Q: What does r2SCAN+rVV10 give for MgCu<sub>2</sub>(111) with a PdCoO<sub>2</sub>(0001) overlayer?
A: The separation work is 4.55 J m⁻², the shortest nearest-neighbor distance across the interface is 2.50 Å and the ΔΦ (PdCoO<sub>2</sub> relative to MgCu<sub>2</sub>) is -0.0434 eV.

Task: estimate the r2SCAN+rVV10 with HSE06 band edges result for CoSn(0001) on InSb(111)A (remark: this method failed a lab check: a barrier's change between two metals on one substrate).
Answer: n-type SBH -0.107 eV and p-type SBH 0.195 eV